Calculated properties

[ωB97M-V/C-PCM//B3LYP-D4] the aqueous cleavage of the Si-O bond of Si(OH)3-OAl(OH)3⁻ (a cluster model of a silicate of Al) by H3PO4, 3 further explicit waters, etchant at 1 mol/L, associative path (remark: this method missed its lab check; includes the metal's uptake of water; the metal may hold too few waters; forms with a further bridge, which can be much lower, were left out): Gibbs free energy change from the separated reactants to the product complex at 25 °C = -10.1 kJ mol⁻¹
[LC-ωPBE-D3(BJ)/SMD//B3LYP-D4] hydrolysis of the Si–N bond in the silicon nitride cluster model Si(NHSiH3)(NH2)2-NHSiH3 by water in aqueous solution, 3 further explicit waters, in pure water, associative path (remark: this method missed its lab check): Gibbs free energy change from the separated reactants to the product complex at 25 °C = -33.8 kJ mol⁻¹
[r2SCAN-D4/SMD//B3LYP-D4] HCl-assisted H2O2 oxidation of the Si-Si bond of the Si model cluster Si(OH)3-SiH3 in aqueous solution, 3 further explicit waters, etchant at 1 mol/L, its parts already together, multistep oxidation (remark: this method missed its lab check): Gibbs free energy change from the separated reactants to the product complex at 25 °C = -536.8 kJ mol⁻¹
[PBE0-D3(BJ)/SMD//B3LYP-D4] rupture of the silicon-silicon dimer bond of Si(OH)-Si by the aqueous HF2⁻ anion in a model silicon cluster (a nine-atom cage taken from Si(100) and passivated with hydrogen), 3 further explicit waters, etchant at 1 mol/L, associative path (remark: this method missed its lab check): Gibbs free energy change from the separated reactants to the product complex at 25 °C = -53.6 kJ mol⁻¹
[ωB97M-V/C-PCM//B3LYP-D4] the aqueous cleavage of the Si-Si bond of SiH2-Si on an edge of a ten-atom cage cut from silicon and capped with H, as on a (100) face (a cluster model of silicon) by OH⁻, 3 further explicit waters, etchant at 1 mol/L, associative path (remark: this method missed its lab check): Gibbs free energy change from the separated reactants to the product complex at 25 °C = -51.9 kJ mol⁻¹
[LC-ωPBE-D3(BJ)/SMD//B3LYP-D4] aqueous cleavage of the Ti-N bond of Ti(OH)3-NHTi(OH)3 (a cluster model of the oxidised surface of a nitride of Ti) by HO2⁻ (keeping its O-O bond), 3 further explicit waters, etchant at 1 mol/L, a path on which the metal first binds the new group (remark: this method missed its lab check; includes the metal's uptake of water; the metal may hold too few waters; forms with a further bridge, which can be much lower, were left out): Gibbs free energy change from the separated reactants to the product complex at 25 °C = -127.7 kJ mol⁻¹
[ωB97M-V/C-PCM//B3LYP-D4] cleavage of the Nb–O bond by H3PO4 in water for the NbO(OH)2-ONbO(OH)2 cluster model of Nb2O5, 3 further explicit waters, etchant at 1 mol/L, a path on which the metal first binds the new group (remark: this method missed its lab check; includes the metal's uptake of water; the metal may hold too few waters; forms with a further bridge, which can be much lower, were left out): Gibbs free energy change from the separated reactants to the product complex at 25 °C = -6.1 kJ mol⁻¹
[r2SCAN-D4/SMD//B3LYP-D4] cleavage of the Al–O bond by H2O2 (O–O bond retained) in water for the Al(OH)2(H2O)-OAl(OH)2(H2O) cluster model of Al2O3, 3 further explicit waters, etchant at 1 mol/L, a path on which the metal first binds the new group (remark: this method missed its lab check; includes the metal's uptake of water; the metal may hold too few waters; forms with a further bridge, which can be much lower, were left out): Gibbs free energy change from the separated reactants to the product complex at 25 °C = -3.5 kJ mol⁻¹
[ωB97M-V/C-PCM//B3LYP-D4] breaking of the silicon-silicon bond in SiH(OH)2-SiH3 (a molecular model of silicon) by the OH⁻ ion in water, 3 further explicit waters, etchant at 1 mol/L, associative path (remark: this method missed its lab check): Gibbs free energy change from the separated reactants to the product complex at 25 °C = -125.6 kJ mol⁻¹
[PBE0-D3(BJ)/SMD//B3LYP-D4] F⁻-induced Si-Ge bond rupture with NH4⁺ present in the Si(GeH3)(OH)2-GeH3 cluster model of SiGe in aqueous media, 3 further explicit waters, etchant at 1 mol/L, its parts already together, associative path (remark: this method missed its lab check): Gibbs free energy change from the separated reactants to the product complex at 25 °C = -64.7 kJ mol⁻¹
[PBE0-D3(BJ)/SMD//B3LYP-D4] the aqueous cleavage of the Si-Ge bond of Si(GeH3)2(OH)-GeH3 (a cluster model of SiGe) by OH⁻, 3 further explicit waters, etchant at 1 mol/L, associative path (remark: this method missed its lab check): Gibbs free energy change from the separated reactants to the product complex at 25 °C = -65.2 kJ mol⁻¹
[LC-ωPBE-D3(BJ)/SMD//B3LYP-D4] aqueous cleavage of the Al-O bond of Al(OH)2(H2O)-OSi(OH)3 (a cluster model of a silicate of Al) by acetic acid, 3 further explicit waters, etchant at 1 mol/L, a path on which the metal first binds the new group (remark: this method missed its lab check; includes the metal's uptake of water; the metal may hold too few waters; forms with a further bridge, which can be much lower, were left out): Gibbs free energy change from the separated reactants to the product complex at 25 °C = 3.9 kJ mol⁻¹